InBiS2 in P-6m2, at 1.5 GPa by AM05 (remark: doubtful) => density of electronic states g(E) within roughly 0.2 eV on either side of the Fermi level 0.222 states/eV per atom
Pt$_{2}$OTe, free-standing 2D crystal by PBEsol => density of electronic states g(E) within roughly 0.2 eV on either side of the Fermi level 0.807 states/eV per atom
tetragonal ordered W$_{0.75}$Mo$_{0.25}$O$_{3}$ in I4mm, uniaxial ε_[110] = -2.4%, ε$_{⊥}$ = 0 by PBEsol (remark: doubtful) => m$_{e}$* 0.23 m₀
tetragonal AlTaO$_{4}$ in I4$_{1}$md, ε$_{biax}$ = -1.5% in the (001) plane by PBE => theoretical minimum direct band gap 2.546 eV